DFT results

formula; symmetry; theory; result
Cm₂SBr₄; C2/c; r2SCAN+rVV10 shifted to the HSE06 gap; "RI (long-wavelength limit) 2.20; high-frequency relative permittivity 4.84; real refractive index (589 nm) 2.27; optical birefringence (λ → ∞) 0.053; birefringence at 589 nm 0.060; reciprocal dispersive power 23"
BaAgScF6; P-31c; r2SCAN shifted to the HSE06 gap; "RI (long-wavelength limit) 1.49; high-frequency relative permittivity 2.22; real refractive index (589 nm) 1.50; optical birefringence (λ → ∞) 0.010; birefringence at 589 nm 0.011; reciprocal dispersive power 73"
Li3YBr4Cl2; C2; r2SCAN+rVV10 shifted to the HSE06 gap; "RI (long-wavelength limit) 1.81; high-frequency relative permittivity 3.28; real refractive index (589 nm) 1.84; optical birefringence (λ → ∞) 0.028; birefringence at 589 nm 0.031; reciprocal dispersive power 35"
MnCr₃P₆Te₂O₂₄; P1; r2SCAN+U shifted to the HSE06 gap; "RI (long-wavelength limit) 1.94; high-frequency relative permittivity 3.75; real refractive index (589 nm) 2.02; optical birefringence (λ → ∞) 0.145; birefringence at 589 nm 0.277; optical absorption edge at 1 μm⁻¹ (direct transitions only) 1.70 eV"